Calculated properties

## LaScNi₄ in F-43m, neutral Sc-on-La antisite, 24-atom simulation cell, with respect to the elemental phases
PBEsol results
formation energy: -0.85 eV

## ZrSn₃SSe₇ in P1, neutral Se-on-Sn antisite (site 1 of 3), 24-atom simulation cell, with respect to the elemental phases
r2SCAN+D3(BJ) results
formation energy: 1.99 eV

## Ga₂Al₄AsSb₅ in C2, neutral Sb-on-Al antisite (next to 4 Sb), 36-atom simulation cell, with respect to the elemental phases
r2SCAN+D3(BJ)-ATM results
remark: doubtful: it includes the strain energy of another functional's geometry
formation energy: 2.11 eV

## CsRbY2Se4 in P-6m2, neutral Y vacancy, 32-atom cell, from the pure elements
r2SCAN results
formation energy: 9.29 eV

## Ca2RuRh3Si4 in P-4m2, neutral Rh interstitial, 30-atom cell, from the pure elements
SCAN results
remark: doubtful: it includes the strain energy of another functional's geometry
formation energy: 1.00 eV

## HfZr2Ti2N5 in I4mm, neutral Ti vacancy (site 1 of 2), 50-atom cell, from the pure elements
r2SCAN+SOC results
remark: doubtful: it includes the strain energy of another functional's geometry
formation energy: 1.93 eV

## BaZn₃P₃ in Pm-3n, neutral vacancy on the P sublattice, 28-atom simulation cell, with respect to the elemental phases
vdW-DF results
remark: doubtful: it includes the strain energy of another functional's geometry
formation energy: 0.55 eV

## In₅GaP₅As in Pmm2, neutral vacancy on the P sublattice (site 1 of 5), 24-atom simulation cell, with respect to the elemental phases
BLYP results
remark: doubtful: it includes the strain energy of another functional's geometry
formation energy: 1.62 eV

## PtCuAl6 in P4/mmm, neutral Cu vacancy, 32-atom cell, from the pure elements
SevenNet-0 (machine-learned potential) results
formation energy: 0.37 eV

## CaHf₄S₈ in R-3m, neutral vacancy on the Hf sublattice (site 2 of 2), 26-atom simulation cell, with respect to the elemental phases
r2SCAN+SOC results
remark: doubtful: it includes the strain energy of another functional's geometry
formation energy: 5.71 eV

## K₂TlInO₄ in P2/m, neutral vacancy on the Tl sublattice, 32-atom simulation cell, with respect to the elemental phases
BLYP+D3(BJ) results
remark: doubtful: it includes the strain energy of another functional's geometry
formation energy: 6.22 eV

## Y₅CN₄ in R-3m, neutral vacancy on the Y sublattice (site 2 of 3), 30-atom simulation cell, with respect to the elemental phases
PET-OMat-S (machine-learned potential) results
formation energy: 7.39 eV

## AuCu₁₄Zn in Amm2, neutral interstitial N atom, 48-atom simulation cell, with respect to the elemental phases
PET-OMAD-S (machine-learned potential) results
formation energy: 1.45 eV

## ScAl₂N₃ in Cm, neutral vacancy on the N sublattice (site 1 of 6), 36-atom simulation cell, with respect to the elemental phases
r2SCAN results
formation energy: 4.59 eV

## Pd₂AuAgSn₄ in P2/m, neutral Au-on-Ag antisite, 32-atom simulation cell, with respect to the elemental phases
HSE06 results
remark: doubtful: it includes the strain energy of another functional's geometry
formation energy: -0.48 eV

## Ti₃V₂C₅ in C2/m, neutral vanadium-on-Ti antisite (site 2 of 2), 30-atom simulation cell, with respect to the elemental phases
rev-vdW-DF2 results
remark: doubtful: it includes the strain energy of another functional's geometry
formation energy: 0.91 eV